PBE+U predicts that Sr₃TiCr₂O₉ (P3̄m1, no. 164) has a total magnetic moment per atom of 0.13 μB/atom.

DFT (r2SCAN) gives AgMnTiO₄ (Pnma, no. 62) a total magnetic moment per atom of 0.57 μB/atom.